DFT results

Task: estimate the PBEsol result for α-GaN ((112̄0)-plane biaxial strain: +1%).
Answer: energy relative to the unstrained cell 2.716 meV/atom and mean in-plane stress, positive in tension 3.802 GPa

Task: estimate the rev-vdW-DF2 result for 2H-Se₂W (-1% strain applied along the [112̄0] axis).
Answer: energy relative to the unstrained cell 1.400 meV/atom and uniaxial stress, positive in tension -1.911 GPa

Q: What does r²SCAN give for O₈TiZn₆ (Fm3̄m, #225) (-0.75% strain applied along the [111] axis)?
A: The energy relative to the unstrained cell is 0.364 meV/atom and the uniaxial stress, positive in tension is -1.508 GPa.

Task: estimate the PET-OMAD-S (machine-learned potential) result for stannite CdCu₂S₄Sn (+2.4% strain along [001], no Poisson relaxation).
Answer: energy relative to the unstrained cell 3.202 meV/atom and uniaxial stress, positive in tension 2.038 GPa

Task: estimate the PBEsol result for Al₂N₃Sc (I4̄m2, #119) (+1% strain applied along the [001] axis).
Answer: energy relative to the unstrained cell 0.482 meV/atom and uniaxial stress, positive in tension 1.379 GPa

Q: What does SevenNet-0 (machine-learned potential) give for GeSi3C3Sn (Cm) (-0.5% biaxial strain in the (010) plane)?
A: The energy relative to the unstrained cell is 0.517 meV/atom and the mean in-plane stress, positive in tension is -1.185 GPa.

Q: What does PBEsol give for Ba₂CaO₄Sr (P2/m, #10) (+1.8% [100]/[010] shear strain)?
A: The energy relative to the unstrained cell is 0.781 meV/atom and the shear stress is 0.781 GPa.

Q: What does rVV10 give for AgCaClSe (R3̄m, #166) ((0001) biaxial strain, ε_∥ = +3%, ε_⊥ = 0)?
A: The energy relative to the unstrained cell is 13.78 meV/atom and the mean in-plane stress, positive in tension is 2.768 GPa.

Task: estimate the MACE-MPA-0 (machine-learned potential) result for Cu₃Ir₂Pt (P6̄m2, #187) ((0001) biaxial strain, ε_∥ = +2.25%, ε_⊥ = 0).
Answer: energy relative to the unstrained cell 22.25 meV/atom and mean in-plane stress, positive in tension 10.87 GPa

Q: What does MS1 give for BMg₃N₃ (P4/mmm, #123) (-1.2% strain applied along the [110] axis)?
A: The energy relative to the unstrained cell is 0.780 meV/atom and the uniaxial stress, positive in tension is -1.780 GPa.

Q: What does BEEF-vdW give for CaGa₃La₂ (P4/mmm, #123) (+2.4% strain applied along the [001] axis) (remark: doubtful)?
A: The energy relative to the unstrained cell is 1.223 meV/atom.

Task: estimate the r²SCAN result for AsAu₂Cs₃KP (Pm, #6) ((001)-plane biaxial strain: +1%).
Answer: energy relative to the unstrained cell 0.359 meV/atom and mean in-plane stress, positive in tension 0.163 GPa

Q: What does PBEsol give for Cu₃Sn (P6₃/mmc, #194) ((112̄0)-plane biaxial strain: +1.5%)?
A: The energy relative to the unstrained cell is 2.523 meV/atom and the mean in-plane stress, positive in tension is 2.014 GPa.

Q: What does PET-MAD-S 1.6 (machine-learned potential) give for CaO (P63/mmc) (+0.75% biaxial strain in the (0001) plane)?
A: The energy relative to the unstrained cell is 1.269 meV/atom and the mean in-plane stress, positive in tension is 1.948 GPa.

Task: estimate the SevenNet-l3i5 (machine-learned potential) result for ordered Sn₀.₃Si₀.₇ (I4̄m2, #119) (+3% strain applied along the [110] axis).
Answer: energy relative to the unstrained cell 4.633 meV/atom and uniaxial stress, positive in tension 2.060 GPa

Task: estimate the PBEsol result for CdCu₂S₂Se₂Sn (C2, #5) ((001)-plane biaxial strain: +0.75%).
Answer: energy relative to the unstrained cell 0.633 meV/atom and mean in-plane stress, positive in tension 0.620 GPa